Relaxed structures from a DFT study of Au on B's site at the B core of the 90° Shockley partial in BAs (F-43m)

They can include metastable forms and reference structures, such as a clean host or a free molecule. Learned potentials proposed many of the starting structures, and made any amorphous part.

The defect in the dipole's cell (As288AuB287), relaxed in r2SCAN:
576
Lattice="16.5858 -16.6472 0.0114 18.557 16.6472 -0.0169 0 0 13.5337" pbc="T T T"
As 17.318 -14.202 0.022
B 19.227 -13.487 0.019
As 13.289 -11.446 0.021
As 19.147 -11.418 0.013
B 15.241 -10.741 0.02
B 21.062 -10.693 0.005
As 9.289 -8.667 0.029
As 15.211 -8.661 0.017
As 21.04 -8.642 0.005
B 11.27 -7.97 0.011
B 17.168 -7.967 0.013
As 11.301 -5.867 0.004
As 17.193 -5.891 0.013
As 22.991 -5.914 0.001
B 24.936 -5.26 0.017
B 13.293 -5.188 0.013
B 19.154 -5.201 0.007
B 7.259 -5.122 0.045
As 24.968 -3.209 0.029
As 30.638 -3.228 -0.003
As 13.388 -3.105 0.005
As 19.239 -3.127 0.007
B 3.187 -2.421 0.037
B 15.387 -2.423 0.007
B 21.208 -2.447 -0.001
Au 9.252 -2.209 0.049
As 15.584 -0.346 0.015
B 0.972 0.357 0.033
B 17.566 0.35 0
B 6.647 0.481 0.035
As 17.794 2.422 0.005
As 29.995 2.377 0.02
As 12.055 2.521 0.004
B 25.824 3.02 0.039
B 19.783 3.119 0.005
B 31.936 3.126 0.013
B 13.993 3.162 -0.002
As 25.85 5.14 0.022
As 14.07 5.215 0.002
As 19.888 5.195 0.007
B 16.015 5.896 0.003
B 21.871 5.879 0.013
B 27.842 5.853 0.012
As 16.048 7.957 0.005
As 21.904 7.966 0.013
B 12.189 8.632 0.011
B 17.989 8.657 0.005
B 23.874 8.663 0.023
As 12.182 10.672 0.03
As 17.97 10.728 0.005
As 23.856 10.765 0.023
B 14.101 11.37 -0.003
B 19.906 11.433 0.009
As 19.817 13.511 0.008
B 15.934 14.177 -0.004
As 6.97 -3.026 0.094
B 26.908 -2.583 0.109
As 2.969 -0.329 0.061
B 11.599 0.515 0.252
As 27.211 -0.588 0.411
B 9.928 0.495 0.901
As 29.487 -0.557 1.547
As 9.3 2.524 1.505
B 7.356 5.971 1.636
As 14.403 -14.216 1.713
B 16.328 -13.5 1.714
As 16.236 -11.43 1.71
As 22.029 -11.381 1.69
B 12.261 -10.789 1.713
B 18.171 -10.729 1.705
As 12.247 -8.683 1.713
As 18.141 -8.659 1.703
As 23.931 -8.647 1.673
B 8.294 -7.956 1.723
B 14.223 -7.978 1.713
B 20.081 -7.958 1.698
B 25.875 -8.006 1.69
As 25.875 -5.977 1.702
As 14.25 -5.886 1.714
As 20.103 -5.896 1.699
As 8.307 -5.829 1.724
B 10.35 -5.243 1.74
B 16.23 -5.199 1.708
B 22.051 -5.217 1.694
As 16.32 -3.118 1.71
As 22.12 -3.15 1.696
B 29.699 -2.584 1.698
B 24.07 -2.49 1.713
B 12.473 -2.415 1.726
B 18.303 -2.427 1.699
As 18.489 -0.353 1.688
As 24.24 -0.406 1.682
B 14.692 0.35 1.717
B 20.489 0.344 1.666
B 33.223 0.346 1.687
As 14.895 2.428 1.694
As 20.745 2.413 1.689
As 3.622 2.465 1.704
B 28.87 2.984 1.708
B 16.859 3.12 1.696
B 22.78 3.079 1.693
B 5.494 3.218 1.686
B 11.163 3.272 1.664
As 28.829 5.122 1.702
As 16.961 5.192 1.695
As 22.858 5.171 1.7
As 11.194 5.287 1.679
B 24.86 5.838 1.723
B 13.133 5.92 1.691
B 18.923 5.889 1.697
As 13.153 7.96 1.701
As 18.961 7.965 1.699
As 24.88 7.96 1.713
B 15.084 8.649 1.696
B 20.918 8.662 1.702
As 15.068 10.705 1.698
As 20.9 10.745 1.705
B 16.987 11.415 1.697
B 22.849 11.463 1.716
As 16.908 13.483 1.691
B 18.814 14.2 1.699
As 18.606 16.291 1.7
B 27.805 -5.323 1.753
As 27.799 -3.295 1.798
As 10.504 -3.21 1.817
As 4.168 -3.096 1.765
B 6.086 -2.35 1.797
As 12.726 -0.319 1.753
As 6.003 -0.242 1.849
B 3.943 0.389 1.766
As 26.738 2.316 1.778
B 26.195 0.286 1.938
As 9.839 -0.285 3
B 8.338 3.272 3.234
B 9.451 -2.347 3.339
As 32.271 -0.386 3.346
B 23.307 0.307 3.344
B 30.231 0.309 3.319
As 8.325 5.296 3.302
As 17.324 -14.203 3.405
B 19.231 -13.486 3.406
As 13.284 -11.455 3.404
As 19.147 -11.422 3.396
B 15.238 -10.748 3.401
B 21.065 -10.711 3.389
As 9.285 -8.687 3.415
As 15.211 -8.668 3.401
As 21.038 -8.659 3.387
B 11.274 -8.005 3.427
B 17.168 -7.971 3.395
B 22.97 -7.979 3.372
As 11.299 -5.918 3.431
As 17.194 -5.896 3.395
As 22.977 -5.941 3.383
B 24.918 -5.317 3.388
B 13.283 -5.189 3.419
B 19.153 -5.201 3.39
B 7.308 -5.109 3.418
As 24.934 -3.298 3.395
As 30.635 -3.212 3.41
As 13.38 -3.09 3.438
As 19.238 -3.13 3.388
As 7.289 -2.975 3.406
B 3.147 -2.43 3.433
B 15.386 -2.418 3.419
B 21.198 -2.443 3.384
As 21.356 -0.368 3.369
As 2.953 -0.337 3.416
As 15.561 -0.342 3.434
B 0.981 0.359 3.393
B 11.779 0.377 3.415
B 17.57 0.351 3.404
As 17.798 2.423 3.388
As 23.715 2.366 3.415
As 29.963 2.384 3.381
As 12.018 2.463 3.356
As 6.455 2.563 3.383
B 13.969 3.131 3.381
B 19.79 3.116 3.384
B 31.923 3.114 3.381
As 25.843 5.129 3.44
As 14.058 5.198 3.382
As 19.892 5.195 3.387
B 27.839 5.837 3.405
B 16.007 5.884 3.385
B 21.877 5.88 3.39
B 10.247 5.958 3.365
As 16.042 7.948 3.387
As 10.25 7.985 3.38
As 21.912 7.973 3.392
B 12.192 8.631 3.397
B 17.983 8.651 3.39
B 23.889 8.676 3.4
As 12.187 10.664 3.419
As 17.964 10.722 3.39
As 23.883 10.788 3.398
B 14.098 11.379 3.396
B 19.897 11.426 3.395
As 19.796 13.501 3.401
B 15.93 14.178 3.381
B 26.829 -2.594 3.505
B 25.812 3.009 3.48
B 6.908 0.564 3.674
As 26.517 -0.591 3.809
B 8.559 0.537 4.371
As 24.23 -0.563 4.928
As 9.182 2.508 4.906
B 33.212 0.344 5.05
B 11.122 3.165 5.043
B 7.367 5.955 5.019
As 14.388 -14.221 5.093
B 16.32 -13.509 5.095
As 16.232 -11.436 5.093
As 22.032 -11.384 5.083
B 12.289 -10.769 5.105
B 18.167 -10.735 5.088
As 12.268 -8.686 5.106
As 18.138 -8.666 5.086
As 23.936 -8.652 5.058
B 8.291 -7.968 5.105
B 14.234 -7.975 5.097
B 20.076 -7.967 5.078
B 25.873 -7.991 5.08
As 25.875 -5.96 5.092
As 14.262 -5.89 5.098
As 20.095 -5.909 5.08
As 8.293 -5.845 5.106
B 27.808 -5.309 5.122
B 16.24 -5.2 5.091
B 22.038 -5.239 5.073
B 10.288 -5.148 5.094
As 22.093 -3.19 5.074
As 4.212 -3.119 5.099
As 16.341 -3.122 5.093
As 10.302 -3.025 5.09
B 24.03 -2.576 5.071
B 29.657 -2.508 5.089
B 6.155 -2.372 5.097
B 12.36 -2.362 5.125
B 18.318 -2.426 5.085
As 18.501 -0.351 5.088
As 29.476 -0.413 5.058
B 20.479 0.349 5.069
B 3.834 0.374 5.116
B 14.58 0.365 5.134
As 14.882 2.434 5.082
As 20.732 2.42 5.082
As 3.628 2.463 5.083
B 16.857 3.119 5.077
B 22.75 3.1 5.085
B 28.95 3.085 5.101
B 5.512 3.219 5.081
As 11.171 5.226 5.052
As 16.96 5.193 5.078
As 22.847 5.183 5.088
As 28.879 5.172 5.093
B 13.116 5.893 5.074
B 18.924 5.886 5.079
B 24.845 5.86 5.107
As 13.144 7.943 5.084
As 18.961 7.962 5.08
As 24.872 7.967 5.096
B 15.081 8.633 5.078
B 20.92 8.656 5.084
As 15.069 10.688 5.079
As 20.901 10.739 5.083
B 16.985 11.413 5.08
B 22.852 11.446 5.088
As 16.908 13.486 5.08
B 18.814 14.199 5.086
As 18.618 16.291 5.062
As 27.796 -3.277 5.159
As 5.789 -0.286 5.16
As 12.496 -0.271 5.224
As 26.984 2.348 5.168
B 27.527 0.307 5.328
As 8.671 -0.275 6.393
B 8.341 3.254 6.64
B 9.143 -2.336 6.686
As 21.438 -0.376 6.726
B 23.488 0.308 6.7
B 30.407 0.304 6.72
As 23.755 2.376 6.747
As 8.318 5.283 6.703
B 10.246 5.942 6.741
As 17.321 -14.205 6.787
B 19.231 -13.492 6.783
As 13.291 -11.456 6.793
As 19.15 -11.421 6.778
B 15.241 -10.745 6.788
B 21.064 -10.694 6.767
As 9.285 -8.676 6.798
As 15.215 -8.666 6.786
As 21.041 -8.644 6.768
B 11.265 -7.974 6.785
B 17.171 -7.97 6.78
B 22.978 -7.959 6.751
As 11.285 -5.866 6.774
As 17.199 -5.895 6.779
As 22.992 -5.913 6.765
B 24.937 -5.26 6.783
B 7.26 -5.167 6.797
B 13.281 -5.183 6.782
B 19.159 -5.201 6.773
As 24.969 -3.209 6.795
As 30.634 -3.228 6.765
As 7.191 -3.075 6.793
As 13.368 -3.094 6.776
As 19.252 -3.127 6.771
B 3.208 -2.427 6.802
B 15.382 -2.418 6.773
B 21.216 -2.447 6.764
As 32.347 -0.379 6.751
As 2.975 -0.336 6.826
As 15.58 -0.342 6.781
B 0.974 0.354 6.797
B 6.734 0.398 6.826
B 17.565 0.352 6.766
As 17.794 2.424 6.771
As 29.993 2.375 6.788
As 6.483 2.493 6.759
As 12.061 2.548 6.777
B 25.823 3.018 6.806
B 19.783 3.12 6.771
B 31.936 3.12 6.783
B 13.999 3.173 6.767
As 25.849 5.137 6.79
As 14.074 5.223 6.769
As 19.888 5.195 6.774
B 27.84 5.848 6.781
B 16.017 5.9 6.769
B 21.871 5.878 6.779
As 10.25 7.973 6.753
As 16.05 7.96 6.772
As 21.905 7.964 6.78
B 12.188 8.633 6.777
B 17.99 8.658 6.772
B 23.875 8.659 6.788
As 12.181 10.672 6.797
As 17.972 10.729 6.772
As 23.859 10.756 6.784
B 14.1 11.37 6.764
B 19.909 11.433 6.776
As 19.829 13.509 6.776
B 15.928 14.177 6.765
B 26.908 -2.584 6.875
B 11.607 0.564 7.047
As 27.21 -0.588 7.178
B 9.952 0.561 7.741
As 29.486 -0.557 8.315
As 9.32 2.543 8.273
As 22.031 -11.383 8.445
As 23.93 -8.642 8.435
B 10.295 -5.122 8.435
As 10.323 -3 8.351
B 12.421 -2.355 8.445
As 24.241 -0.406 8.45
B 20.493 0.345 8.43
B 5.499 3.214 8.432
B 11.174 3.303 8.438
As 11.201 5.306 8.449
B 7.355 5.978 8.391
As 14.404 -14.219 8.48
B 16.328 -13.502 8.479
As 16.237 -11.432 8.476
B 12.261 -10.79 8.48
B 18.171 -10.729 8.469
As 12.247 -8.681 8.476
As 18.143 -8.66 8.468
B 8.295 -7.954 8.492
B 14.224 -7.977 8.475
B 20.083 -7.957 8.462
B 25.875 -8.004 8.455
As 25.875 -5.976 8.469
As 14.253 -5.885 8.473
As 20.105 -5.895 8.464
As 8.297 -5.827 8.485
B 27.804 -5.322 8.52
B 16.235 -5.198 8.468
B 22.053 -5.216 8.46
As 4.24 -3.097 8.5
As 16.341 -3.117 8.459
As 22.123 -3.15 8.463
B 29.697 -2.584 8.466
B 24.072 -2.49 8.48
B 6.205 -2.356 8.525
B 18.316 -2.426 8.456
As 18.494 -0.352 8.451
As 12.737 -0.283 8.521
B 33.221 0.344 8.452
B 3.945 0.382 8.524
B 14.703 0.364 8.484
As 26.738 2.317 8.546
As 14.901 2.439 8.462
As 20.747 2.414 8.455
As 3.627 2.462 8.464
B 28.869 2.985 8.477
B 16.864 3.126 8.464
B 22.782 3.08 8.46
As 28.828 5.124 8.471
As 16.964 5.197 8.462
As 22.859 5.172 8.467
B 24.861 5.84 8.491
B 13.139 5.932 8.459
B 18.926 5.892 8.464
As 13.157 7.968 8.468
As 18.964 7.968 8.466
As 24.88 7.963 8.481
B 15.087 8.653 8.463
B 20.923 8.666 8.469
As 15.069 10.708 8.465
As 20.908 10.749 8.47
B 16.988 11.416 8.463
B 22.863 11.463 8.477
As 16.908 13.484 8.455
B 18.814 14.199 8.459
As 18.603 16.289 8.461
As 27.798 -3.295 8.566
As 6.01 -0.255 8.611
B 26.195 0.286 8.706
As 9.851 -0.224 9.776
B 8.324 3.307 9.977
B 21.063 -10.707 10.145
As 21.037 -8.656 10.15
B 22.97 -7.978 10.136
As 22.977 -5.94 10.15
As 11.286 -5.843 10.145
As 13.409 -3.071 10.136
B 15.407 -2.412 10.143
B 9.465 -2.289 10.052
As 21.357 -0.367 10.136
As 32.272 -0.386 10.112
B 23.308 0.308 10.112
B 30.231 0.31 10.086
As 29.963 2.384 10.148
As 12.027 2.481 10.125
As 6.44 2.594 10.136
B 31.924 3.114 10.148
As 14.062 5.205 10.15
As 8.32 5.321 10.062
B 10.247 5.97 10.133
As 10.251 7.993 10.148
As 19.808 13.502 10.148
B 15.931 14.179 10.146
As 17.322 -14.202 10.167
B 19.227 -13.483 10.163
As 13.284 -11.453 10.169
As 19.146 -11.419 10.159
B 15.239 -10.747 10.165
As 9.286 -8.667 10.181
As 15.212 -8.666 10.165
B 11.266 -7.96 10.159
B 17.169 -7.971 10.16
As 17.195 -5.895 10.159
B 24.918 -5.317 10.155
B 13.287 -5.166 10.161
B 19.154 -5.201 10.155
B 7.315 -5.088 10.188
As 24.933 -3.298 10.163
As 30.636 -3.211 10.176
As 19.24 -3.129 10.152
As 7.312 -2.955 10.204
B 3.167 -2.428 10.167
B 21.199 -2.443 10.15
As 2.943 -0.335 10.169
As 15.578 -0.337 10.192
B 0.975 0.359 10.152
B 11.796 0.4 10.195
B 17.579 0.354 10.168
As 17.803 2.426 10.154
As 23.716 2.368 10.182
B 25.814 3.013 10.248
B 13.977 3.14 10.15
B 19.794 3.119 10.151
As 25.845 5.136 10.208
As 19.895 5.198 10.154
B 27.84 5.848 10.173
B 16.011 5.889 10.153
B 21.88 5.884 10.158
As 16.045 7.952 10.153
As 21.916 7.977 10.159
B 12.194 8.635 10.164
B 17.986 8.653 10.156
B 23.893 8.684 10.169
As 12.188 10.667 10.187
As 17.968 10.725 10.155
As 23.89 10.798 10.167
B 14.099 11.381 10.163
B 19.902 11.428 10.157
B 26.828 -2.594 10.274
B 6.87 0.6 10.396
As 26.518 -0.591 10.577
B 8.515 0.624 11.056
As 10.522 -3.006 11.67
As 24.229 -0.563 11.696
As 9.174 2.579 11.654
As 22.023 -11.367 11.844
As 23.935 -8.647 11.826
B 20.076 -7.967 11.845
B 25.873 -7.988 11.849
As 20.093 -5.909 11.847
B 22.037 -5.24 11.841
B 10.325 -5.109 11.843
As 22.089 -3.19 11.843
As 16.334 -3.12 11.847
B 24.028 -2.576 11.84
B 12.479 -2.364 11.821
B 18.313 -2.425 11.847
As 29.477 -0.413 11.825
B 33.213 0.345 11.816
B 20.48 0.35 11.837
As 14.89 2.435 11.848
As 20.734 2.421 11.849
As 3.612 2.475 11.844
B 16.861 3.121 11.844
B 5.489 3.246 11.834
B 11.126 3.178 11.81
As 11.174 5.236 11.821
As 16.962 5.194 11.845
B 13.119 5.897 11.842
B 18.926 5.888 11.846
B 7.362 5.961 11.786
As 18.962 7.963 11.847
B 15.082 8.635 11.845
As 15.071 10.69 11.846
B 16.987 11.415 11.845
As 16.913 13.487 11.84
B 18.823 14.201 11.842
As 18.619 16.293 11.827
As 14.388 -14.22 11.858
B 16.32 -13.507 11.86
As 16.231 -11.434 11.859
B 12.285 -10.753 11.861
B 18.167 -10.733 11.854
As 12.262 -8.661 11.853
As 18.136 -8.664 11.853
B 14.232 -7.967 11.855
B 8.299 -7.934 11.878
As 25.875 -5.958 11.861
As 14.259 -5.882 11.852
As 8.31 -5.789 11.88
B 27.809 -5.308 11.889
B 16.238 -5.197 11.851
As 27.798 -3.276 11.927
As 4.18 -3.111 11.852
B 29.659 -2.508 11.856
B 6.095 -2.34 11.867
As 18.503 -0.351 11.854
As 5.743 -0.252 11.897
B 3.801 0.388 11.871
B 14.599 0.368 11.896
As 26.986 2.351 11.935
B 22.752 3.104 11.852
B 28.952 3.089 11.867
As 22.851 5.189 11.855
As 28.88 5.178 11.858
B 24.85 5.869 11.875
As 13.146 7.947 11.852
As 24.879 7.983 11.865
B 20.92 8.659 11.851
As 20.901 10.741 11.85
B 22.851 11.454 11.854
As 12.538 -0.276 11.974
B 27.528 0.308 12.095
As 8.514 -0.027 13.002
B 8.322 3.264 13.409
B 22.978 -7.961 13.522
As 21.435 -0.376 13.494
As 32.35 -0.378 13.518
B 23.486 0.309 13.467
B 30.409 0.305 13.486
As 23.755 2.377 13.513
As 6.441 2.546 13.52
As 8.313 5.291 13.475
B 10.245 5.941 13.51
As 10.25 7.973 13.522
